With DFT-PBE, we obtain for zinc-blende CdTe (space group F-43m) a VRH shear modulus G of 13.35 GPa, an isotropic Young's modulus in the Voigt–Reuss–Hill (VRH) scheme of 35.59 GPa, a c11 of 46.37 GPa, a c12 of 29.95 GPa and a c44 of 18.50 GPa. In the lab, CdTe (F-43m) shows a shear modulus of 13.9 GPa (polycrystal), a Young's modulus of 36.52 GPa (cubic), a C11 of 53.5 GPa (300 K), a C12 of 37.4 GPa (zinc blende, 298 K) and a C44 of 19.5 GPa.
Calculations on wurtzite GaN (space group P63mc) with DFT-PBE yield a static k value of 10.9. In experiments on GaN (P63mc), the static permittivity is 8.9 (2H).
Calculations on Y2NBr3 (space group Ibam, no. 72) (pressure: 4.5 GPa) with DFT-PBEsol yield a computed energy gap of 2.78 eV.
Calculations on Zr2Mo5CrN8 (space group P2/m, no. 10) (+2.4% (001) biaxial strain) with DFT-PBEsol yield an atomic volume of 10.4 Å3/atom.
Calculations on InGaAlN3 (space group Cm, no. 8) with PET-OMat-S+D3(BJ) (machine-learned potential) yield an atomic volume of 12.4 Å3/atom.
With DFT-PBEsol, we obtain for FeCo2Pd5 (space group Pm) a computed energy gap of 0.00 eV.
Calculations on a 2D sheet of Nb2Se3S (in-plane strain: +0.75%, biaxial) with PET-MAD-S 1.6 (machine-learned potential) yield a ΔE vs. the undeformed cell of 1.311 meV per atom and a mean in-plane stress (σ_xx + σ_yy)/2 (negative in compression) of 0.801 N/m.
Calculations on Fe3Co2Pd (space group P4/mmm) with revTPSS yield a net magnetization of 2.05 μ_B/atom.